Computed values

compound & space group & case & functional & remark & energy of substitution [eV] \\
\hline
orthorhombic Y2Pt3CuGe4 & C222, No. 21 & iridium-for-platinum substitution (4-fold site), on 1 of 9 sublattice sites & PET-OMat-S (machine-learned potential) & - & 0.53 \\
trigonal NbB2 (niobium diboride) & P-3m1, No. 164 & vanadium-for-niobium substitution, on 1 of 18 sublattice sites & PET-MAD-S 1.6 (machine-learned potential) & - & 0.20 \\
orthorhombic ordered RbCuS0.5Te0.5 & Amm2, No. 38 & nitrogen-for-sulfur substitution, on 1 of 6 sublattice sites & PBEsol & - & 3.60 \\
tetragonal ordered Sr0.5Ca1.5Zn & P4mm, No. 99 & copper-for-zinc substitution (next to 4 Ca and 4 Sr), on 1 of 8 sublattice sites & HSE06 & - & 0.47 \\
MgLaAgIn & F-43m & Pb substituting for In, 1 in 8 & r²SCAN & - & 0.01 \\
orthorhombic Sr2AgCu3As4 & C222, No. 21 & gold-for-copper substitution (4-fold site), on 1 of 9 sublattice sites & r2SCAN+D3(BJ) & - & -0.11 \\
L12 TiPd3 & Pm-3m, No. 221 & scandium-for-titanium substitution, on 1 of 8 sublattice sites & HSE06 & - & -1.61 \\
BaCaZn & P4/nmm & Ag substituting for Zn, 1 in 8 & PET-OMat-S (machine-learned potential) & - & -0.09 \\
monoclinic Ti5ZnAl2 & C2/m, No. 12 & lead-for-aluminum substitution, on 1 of 8 sublattice sites & LDA & doubtful: it includes the strain energy of another functional's geometry & 1.02 \\
cubic Ti2NbSn & Fm-3m, No. 225 & arsenic-for-tin substitution, on 1 of 8 sublattice sites & PET-OMAD-S (machine-learned potential) & - & -0.22 \\
Hf3Zr2SSe9 & P3m1 & Bi substituting for Se (site 1 of 9), 1 in 36 & HSE06+D3(BJ) & doubtful: it includes the strain energy of another functional's geometry & 2.93 \\
lithium niobate-type zinc metagermanate & - & cadmium-for-zinc substitution, on 1 of 8 sublattice sites & PBEsol & - & 1.13 \\
cubic BaPdP & P213, No. 198 & boron-for-phosphorus substitution, on 1 of 16 sublattice sites & OFR2 & doubtful: it includes the strain energy of another functional's geometry & 2.25 \\
Zr2TiSe3Te3 & P3m1 & P substituting for Se (site 3 of 3), 1 in 12 & rVV10 & - & 1.43 \\
tetragonal MnFeSi2 & P4/mmm, No. 123 & zinc-for-iron substitution, on 1 of 8 sublattice sites & optPBE-vdW & doubtful: it includes the strain energy of another functional's geometry & 2.20 \\
monoclinic LaYRu2Zn & Cm, No. 8 & hafnium-for-yttrium substitution, on 1 of 6 sublattice sites & MACE-MPA-0 (machine-learned potential) & - & 0.16 \\
BaGaP2O8 & P-3 & C substituting for P, 1 in 6 & r²SCAN & - & 6.77 \\
tetragonal Ag2CuSiS4 & I-4, No. 82 & antimony-for-silicon substitution, on 1 of 4 sublattice sites & PBEsol & - & 1.63 \\
MgSc2CSb & P2/m & Cl substituting for C, 1 in 6 & PBEsol & - & 1.04 \\
trigonal HfNi3Zn2 & P-3m1, No. 164 & copper-for-zinc substitution (next to 3 Hf, 8 Ni and 3 Zn), on 1 of 12 sublattice sites & r2SCAN+rVV10 & - & 0.46 \\
tetragonal TiRuPtAl & P4mm, No. 99 & manganese-for-titanium substitution, on 1 of 8 sublattice sites & r²SCAN & - & 0.40 \\
NbO-type tungsten mononitride & - & carbon-for-nitrogen substitution, on 1 of 12 sublattice sites & HSE06 & - & 2.20 \\
tetragonal Sr2Ir3AgSn4 & P-4m2, No. 115 & copper-for-silver substitution, on 1 of 4 sublattice sites & r2SCAN+SOC & doubtful: it includes the strain energy of another functional's geometry & -0.05 \\
chalcopyrite cadmium tin arsenide & - & tellurium-for-arsenic substitution, on 1 of 20 sublattice sites & r2SCAN+SOC & doubtful: it includes the strain energy of another functional's geometry & 0.21 \\
tetragonal CaRhSi & P4/nmm, No. 129 & arsenic-for-silicon substitution, on 1 of 8 sublattice sites & BEEF-vdW & doubtful: it includes the strain energy of another functional's geometry & -0.08 \\
orthorhombic InGa5P3As3 & Pmm2, No. 25 & silicon-for-arsenic substitution (site 1 of 2), on 1 of 6 sublattice sites & PBEsol+D3(BJ) & doubtful: it includes the strain energy of another functional's geometry & 1.41 \\
orthorhombic Ti3InN & Cmmm, No. 65 & arsenic-for-nitrogen substitution, on 1 of 6 sublattice sites & PBEsol & - & 4.17 \\
X1-lutetium orthosilicate & - & copper-for-silicon substitution, on 1 of 4 sublattice sites & HSE06 & - & 10.59 \\
trigonal TiSi3TaC5 & P3m1, No. 156 & nitrogen-for-carbon substitution (site 2 of 5), on 1 of 20 sublattice sites & r²SCAN & - & -1.37 \\
tetragonal LaAu2ZnGa & I-4m2, No. 119 & nickel-for-gold substitution, on 1 of 10 sublattice sites & r²SCAN & - & 0.54 \\
6H-BaFeO3 & P63/mmc & Ca substituting for Ba (site 2 of 2), 1 in 6 & N12 & doubtful: it includes the strain energy of another functional's geometry & 0.55 \\
tetragonal Rb2MnBr4 & I4/mmm, No. 139 & strontium-for-rubidium substitution, on 1 of 8 sublattice sites & PET-OMat-S (machine-learned potential) & - & -0.24 \\